(22-43) twin grain boundary in WC-structure MoP / r2SCAN meta-GGA (remark: not checked against measurements) / work of separation W_sep to relaxed, clean crystal surfaces: 2.71 J/m^2 / work of cohesion of the perfect crystal across the grain-boundary planes: 4.65 J/m^2